- gaseous Si(nPr)F3, name: trifluoro(propyl)silane: r2SCAN-D4//ωB97X-D3(BJ) (remark: this method's mean absolute error is over its lab check's limit; the ion is at best metastable; a dipole-bound anion wouldn't show in this basis) EA (adiabatic) -0.73 eV
- monoclinic hafnium oxide, P replacing O, on O bonded to 4 Hf at 2.20 Å on average, magnetization 0 μB per cell at charge +3 and 1 μB per cell at charge +2, not the lowest-energy form at charge +2: DD-r2SCAN + one-dimensional multiphonon theory with HSE06 coupling (remark: it has rearranged away from the named sites; one charge is never the lowest (negative U); the carrier changes its orbital on the way; from an extrapolated curve; near or past the s-wave limit, so it only shows fast capture; such values missed their lab check badly, and real capture can be far faster) direct MPE electron capture cross section at 300 K (initial charge +3) 9e-14 cm²
- InGaZnO4 quenched into the amorphous state at 3 K ps⁻¹, O atom (bonded to 1 In and 2 Ga; 2.76 Å from the defect) at an O vacancy holding one H (charge -1; as H on metal; the missing O was bonded to 3 In; nearest metals In at 1.6 Å, In at 2.1 Å, In at 2.2 Å, Ga at 2.9 Å and Ga at 3.5 Å): r²SCAN (remark: such values missed their lab check; a learned potential made the glass; metals trap two of the electrons, and in HSE06 such forms are almost never as stable as charge +1) NQCC C_Q for ¹⁷O 4.84 MHz, quadrupolar asymmetry parameter ηQ 0.44
- a-InZnO (In:Zn = 1:3), O atom (neighbours Zn at 1.84 Å (which has 3 O), Zn at 2.01 Å (4 O), Zn at 2.08 Å (4 O), Zn at 2.35 Å (5 O); 3.54 Å from the defect) at an O vacancy (charge +2; the missing O was bonded to 1 In and 3 Zn; nearest metals In at 2.1 Å, Zn at 2.3 Å, Zn at 2.7 Å, Zn at 3.1 Å and Zn at 3.2 Å): HSE06 on r2SCAN geometries (remark: such values missed their lab check; a learned potential made the glass) NQCC C_Q for ¹⁷O 3.47 MHz, quadrupolar asymmetry parameter ηQ 0.33
- bare Mo(110), Mo(CO)6 adsorbed on a full inhibitor layer of trimethoxy(propyl)silane (bound by Si(nPr)(OMe)3 → SiC5H13O2* + CH2O* + ½ H2; 2.0 per nm²), less one molecule per cell,, 1.54 nm² cell: transition-state theory on optB88-vdW//r2SCAN+rVV10 (remark: not checked against measurements; the adsorbed molecule has taken so much charge that it has all but reacted; the inhibitors move aside, over an unknown barrier; with estimated vibrations) Arrhenius Ea for molecular desorption at 250 °C 4.90 eV, log10(k_des/s⁻¹) for molecular desorption at 150 °C -37.8, log10(k_des/s⁻¹) for molecular desorption at 250 °C -26.7, log10(k_des/s⁻¹) for molecular desorption at 350 °C -19.1
- zincblende Si0.5Ge0.5 [F-43m], Si vacancy, an ordered alloy, charge -1, spin 3/2, about Td symmetry, nucleus: Si with 4 Ge at 2.40 to 2.42 Å, 2.42 Å from the atom with the most spin, mean of 12 alike: PBEsol on HSE06 geometries (remark: the isotropic part lacks core polarization) ²⁹Si isotropic hyperfine coupling constant -6.59 MHz, anisotropic HF interaction constant b for ²⁹Si (defined by A∥ = a + 2b) -1.73 MHz
- clean (0001) surface of ruthenium, reaction Hf(NO3)4 → HfN4O12* (with its ring open) at a full inhibitor layer of bis(dimethylamino)dimethylsilane (bound by SiMe2(NMe2)2 → SiC6H17N2* + ½ H2; 1.9 per nm²), 1.57 nm² slab cell, gas phase at 10 Pa: transition-state theory on r2SCAN+rVV10 (remark: not checked against measurements; the inhibitors move aside, over an unknown barrier; with estimated vibrations) log10(net TOF / s⁻¹) at 150 °C, without competing reactions 4.1, log10(net TOF / s⁻¹) at 250 °C, without competing reactions 4.0, log10(net TOF / s⁻¹) at 350 °C, without competing reactions 4.0
- perovskite SrTiO3, (110) film clamped to the lattice of LaNiO3, space group Imm2, pseudocubic axes a ≤ b: PBEsol on r2SCAN+rVV10 geometries (remark: this method missed its lab check) high-frequency dielectric constant along a 6.33, relative permittivity at optical frequencies for E ∥ b 6.33, high-frequency relative permittivity parallel to the c axis 6.32
- gas-phase reaction Cu(hfac)2(SMe2) → Cu(hfac)2 + Me2S, hfac: hexafluoroacetylacetonato: a collision-limit estimate on PBE0-D3(BJ) (remark: not checked against measurements) common logarithm of an upper bound on the high-pressure-limit rate constant in s⁻¹ at 200 °C 11.8, common logarithm of an upper bound on the high-pressure-limit rate constant in s⁻¹ at 300 °C 12.9
- SiH4 adsorbed on amorphous SiO2 with 4.1 OH per nm², coverage 0.69 per nm², intact: r2SCAN+rVV10 (remark: one small patch, and a learned potential made the glass; the surface is metastable, as it has a lower form) Bader charge on the adsorbate (net, positive for electron loss) 0.01 e, vacuum-level change caused by the adsorbate -0.01 eV
- clean (111) surface of platinum, reaction MoCp2H2 → MoH(C5H5)2* + H* (MoCp2H2 = bis(cyclopentadienyl)dihydridomolybdenum), 1.07 nm² slab cell, gas phase at 10 Pa: transition-state theory on r2SCAN+rVV10 (remark: this method missed its lab check on sticking probabilities; assumes that the H is carried off; its electronic state is in doubt; the adsorbed molecule has a nearly broken bond; with estimated vibrations) log10(net TOF / s⁻¹) at 150 °C, without competing reactions 1.5, log10(net TOF / s⁻¹) at 250 °C, without competing reactions 3.7, log10(net TOF / s⁻¹) at 350 °C, without competing reactions 4.1, log10(net TOF / s⁻¹) at 450 °C, without competing reactions 4.1
- the gas-phase dissociative ionization e⁻ + Ge(O)Me2 → GeMe2⁺ + O + 2 e⁻: ωB97M-V//ωB97X-D3(BJ) (remark: not checked against measurements) thermodynamic threshold (T = 0 K) 12.50 eV
- 2H-molybdenum disulfide, Br replacing S: r2SCAN+rVV10 with HSE06 band edges (remark: this method missed its lab check) highest thermodynamically stable charge state 1 e
- Sn atom at the Cu/Ta2N coincidence interface with Cu(111) parallel to Ta-terminated trigonal Ta2N(0001), interfacial solute density of one atom per 0.72 nm², 13:9 surface cells in coincidence at 13.9°, Ta2N side strained by -1.2% and -1.2%: RPBE (remark: the same calculation in r2SCAN missed its lab check; an idealized interface, with no sites tried inside the Ta2N; the conductor would break within itself first) Rice-Wang ΔW_sep per solute, solute retained on the cleaved Ta2N surface (< 0 embrittling) -1.20 eV
- gas-phase dissociative electron attachment e⁻ + BH2(NEtMe) → BH(NEtMe)⁻ + H: r2SCAN-D4//ωB97X-D3(BJ) (remark: not checked against measurements) thermodynamic threshold (T = 0 K) 4.53 eV
- theta-alumina [C2/m], N replacing O next to an O vacancy, lowest-energy configuration for each charge state: DD-r2SCAN (remark: not checked against measurements) lowest diagonal component of the elastic dipole tensor in its principal axes, for charge state +1 and a Fermi level at the valence band edge (positive if it swells the crystal) 1.2 eV, middle eigenvalue of the elastic dipole tensor, charge state +1, EF at the valence band maximum (positive for lattice expansion) 3.6 eV, highest elastic dipole principal value for the defect with charge +1, Fermi level at the top of the valence band (expansion positive) 9.5 eV